First-principles data

W₂Mo₄RuAg (space group Pmmm, no. 47) by GGA-PBEsol (remark: without LO-TO splitting) → highest optical phonon frequency at Γ 264 cm^-1
GeSi₇ (space group P-43m, no. 215), ε_[111] = +1.2%, uniaxial by r²SCAN → E_strained − E_unstrained 1.691 meV/atom, longitudinal stress in uniaxial tension (+) or compression (−) 2.238 GPa
BaCaMgTe₃ (space group Cmcm, no. 63) by r²SCAN → me* 0.43 m0
CoNiCuIn (space group Pmmm) by PBEsol+SOC → computed E_gap 0.00 eV